Simulation summary

compound  space group  case  functional  remark  near-Fermi-level density of states (DOS, window half-width ≈ 0.4 eV) [states/eV per atom]
trigonal NbMo3CN3  P3m1  neutral vacant N site (site 1 of 3), cell size N_atoms = 32  DFT (PBEsol)  -  0.435
trigonal Ti4BNS2  P-3m1  As on the N site, 1 in every 4 substituted  DFT (PBE)  -  0.362
cubic Nb2Cd3P4  P-43m  -  DFT-LDA  -  0.590
tetragonal Pd3Cu  I4/mmm  neutral vacant Cu site, cell size N_atoms = 32  r2SCAN meta-GGA  doubtful  1.018
hexagonal MoB2  P6_3/mmc  C on the B site (site 2 of 3), with 3.12% carbon  DFT (PBE)  -  0.315
TaNbW2S8  Imm2  neutral W vacancy, 24-atom cell  PBE+D3(BJ)  -  0.507
Zr2CN  R-3m  Se substituting for N, 1 in 7  DFT (PBE)  -  0.268
Sr  Im-3m  -  DFT (PBE)  doubtful: the average over energy may be far from the value at the Fermi level itself, and can even change the other way  1.368
monoclinic NbZrTi2Si4  Pm  -  revPBE  -  0.432
CoNi2Si6  Immm  As substituting for Si (next to 2 Co and 2 Ni), 1 in 24  r2SCAN meta-GGA  -  0.168
rhombohedral HgIn  R-3m  neutral vacant Hg site, cell size N_atoms = 32  LAK  -  0.422
monoclinic Ga2Al2PNSb2  P2  -  revPBE  -  0.229
trigonal Hf2ZrC2N  P3m1  Sn on the Hf site (next to 6 C), 25% Sn doping, +2.4% biaxial strain in the (0001) plane  DFT (PBEsol)  -  0.227
hexagonal NbMoAlC  P-6m2  neutral vacant Mo site, cell size N_atoms = 32  DFT (PBE)  -  0.409
orthorhombic ordered Ta0.5Nb0.5N  Pmm2  -  DFT (PBE)  -  0.089
trigonal ordered Si0.5Sn0.5  P3m1  Ga on the Si site (next to 1 Si and 3 Sn), 1 in every 12 substituted  WC  -  0.158
MgAl  Pmma  -  DFT (PBE)  -  0.398
hexagonal SbNbS4  P-6m2  W on the Nb site, with 25% tungsten  PBE+D3(BJ)  doubtful  0.479
trigonal NbSnS4  P-3m1  Sb on the S site (next to 3 Nb), with 25% antimony  DFT-LDA  -  0.364
monoclinic W9Ge6Si11Sb  Cm  -  r2SCAN meta-GGA  -  0.159
cubic V  Im-3m  Mn at a substitutional site, 1 in every 32 substituted  DFT (PBE)  -  1.552
orthorhombic ordered Ta0.5Nb0.5WSe4  Pmm2  -  rev-vdW-DF2  -  0.360
anti-CdI2-type Ti2O  -  -  WC  -  0.437
rock-salt YSe  Fm-3m  P on the Se site, with 6.25% phosphorus  DFT (PBEsol)  -  0.493